NO(ads) on PhEt/Mo(110) (PhEt coverage 1.7 nm⁻²), 1.75 nm² cell, PhEt: ethylbenzene by rev-vdW-DF2 (remark: this method missed its lab check on clean surfaces; the search may have missed a lower arrangement of the layer; the clean surface's cell may differ in width) → adsorption energy difference from the bare surface (positive if weaker) -0.10 eV
N₂O adsorbed on Rh(111) precovered with 2.5 Me-amd per nm², 1.57 nm² cell, Me-amd: N,N'-dimethylacetamidinate by rev-vdW-DF2 (remark: this method missed its lab check on clean surfaces; the clean surface's cell may differ in width) → adsorption energy difference from the bare surface (positive if weaker) -0.29 eV
HCOO on ruthenium(0001) with a chd precoverage of 1.3 per nm², 1.59 nm² cell, chd: 1,3-cyclohexadiene by RPBE//rev-vdW-DF2 (remark: the same calculation in rev-vdW-DF2 missed its lab check on clean surfaces; the search may have missed a lower arrangement of the layer; the clean surface's cell may differ in width) → adsorption energy difference from the bare surface (positive if weaker) 0.06 eV
SiCl4 adsorbed on Si-terminated C54-TiSi2(111) precovered with 3.3 (Cp) per nm², in-plane cell area 1.82 nm² by RPBE//rev-vdW-DF2 (remark: the same calculation in rev-vdW-DF2 missed its lab check on clean surfaces; the clean surface's cell may differ in width) → adsorption energy difference from the bare surface (positive if weaker) 0.14 eV
Ir(hfac)(CO)2 adsorbed on Ir(111) precovered with 15.5 Zn per nm², 1.61 nm² cell, hfac: hexafluoroacetylacetonate by r2SCAN+rVV10//rev-vdW-DF2 (remark: the same calculation in rev-vdW-DF2 missed its lab check on clean surfaces; it binds differently on the clean surface) → adsorption energy difference from the bare surface (positive if weaker) 1.91 eV
SiH₃SiHSiH₃ adsorbed on Si-terminated CoSi₂(111) precovered with 1.3 iPr-amd per nm², 1.49 nm² cell, iPr-amd: N,N'-diisopropylacetamidinate by r2SCAN+rVV10//rev-vdW-DF2 (remark: the same calculation in rev-vdW-DF2 missed its lab check on clean surfaces; an adsorbed state may be short-lived; a bond is so stretched that an adsorbate may be little more than its pieces; the clean surface was searched harder than the layer; the clean surface's cell may differ in width) → adsorption energy difference from the bare surface (positive if weaker) 0.98 eV
Co(acac)3 adsorbed on Co/Si-terminated CoSi(100) precovered with 10.2 H per nm², 1.56 nm² cell, acac: acetylacetonate by RPBE//rev-vdW-DF2 (remark: the same calculation in rev-vdW-DF2 missed its lab check on clean surfaces; it binds differently on the clean surface) → adsorption energy difference from the bare surface (positive if weaker) -0.40 eV
SiH3SiHSiH3 adsorbed on Ru/Si-terminated CsCl-type RuSi(110) precovered with 12.3 O per nm², 0.97 nm² cell by RPBE//rev-vdW-DF2 (remark: the same calculation in rev-vdW-DF2 missed its lab check on clean surfaces; the surface itself rearranges; the layer rearranges into a lower form than its reference; a bond is so stretched that an adsorbate may be little more than its pieces; an adsorbed state may be short-lived; the search may have missed a lower arrangement of the layer; may include a further rebuilding of the surface; the clean surface was searched harder than the layer) → adsorption energy difference from the bare surface (positive if weaker) 2.38 eV